{"formula": "rhombohedral ordered PbSe0.5Te0.5", "sg": "R-3m", "case": "(11-20) surface plane, 8.8 Å film", "xc": "LDA", "electron affinity [eV]": 4.12}
{"formula": "tetragonal YSc2InN4", "sg": "I4/mmm", "case": "(100) surface plane, 11.6 Å film", "xc": "RPBE", "electron affinity [eV]": 2.38}
{"formula": "trigonal ordered Mg0.5Cd0.5Se", "sg": "P3m1", "case": "(11-20) surface plane, 8.5 Å film", "xc": "LDA", "electron affinity [eV]": 4.19}
{"formula": "brucite MgH2O2", "case": "sheet, 2 layers", "xc": "HSE06@PBE", "electron affinity [eV]": 0.86}
{"formula": "BiSbSeTe2", "sg": "R3m", "case": "sheet, 1 layer", "xc": "PBE+D3", "remark": "doubtful", "electron affinity [eV]": 3.46}
{"formula": "Mo3S4SeTe", "sg": "Cm", "case": "sheet, 3 layers", "xc": "HSEsol", "remark": "doubtful", "electron affinity [eV]": 3.73}
{"formula": "rhombohedral B2NP", "sg": "R3m", "case": "(11-20) surface plane, 5.8 Å film", "xc": "HSE06", "electron affinity [eV]": 3.85}
{"formula": "Pb4SO3", "case": "sheet", "xc": "HSE06@PBE", "electron affinity [eV]": 2.47}